{"formula": "hydroxylated m-HfO2(001) slab with 7.6 bridge-bonded OH per nm² of surface", "case": "Zr atom (in C9H17N2Zr; bonded to H, 2 N and 6 C, and to 3 O of the surface) of the adsorbed product of the step O-H* + ZrCp(NMe2)3 → O-Zr(C5H5)(NMe2)2* + HNMe2, adsorbed at an areal density of 0.95/nm²", "xc": "r2SCAN+rVV10", "remark": "the product may have lower forms", "Zr-O bond length to surface (max) [Å]": 2.20, "height above the topmost non-hydrogen atom of the adsorbate-free surface [Å]": 1.2}